DFT results

m-hafnia, pair made of N incorporated on the O sublattice and Li at an interstitial site / DFT (r2SCAN) (remark: some electrons of N_O–Li_i(-2) may be the host's own) / metastable (2-/-) charge transition level above the VBM: 4.80 eV